First-principles data

Experiment gives GaTe (monoclinic, C2/m) a density of 5.44 g/cm³.
Q: What does r²SCAN+D4 give for h-gallium telluride?
A: The density is 5.34 g/cm³ and the energy above competing phases is -85 meV/atom.

Q: What does r²SCAN+D4 give for NeP2 in P63/mmc?
A: The density is 2.00 g/cm³ and the energy above competing phases is 61 meV/atom.

Q: What does r²SCAN give for KZn2ScTe4 (potassium zinc scandium telluride) in C2/m?
A: The density is 4.67 g/cm³ and the cohesive energy is 3.09 eV/atom.

Task: estimate the r²SCAN result for BiRuTe (bismuth ruthenium telluride) in P21/c.
Answer: density 10.26 g/cm³, energy above competing phases -20 meV/atom and cohesive energy 3.84 eV/atom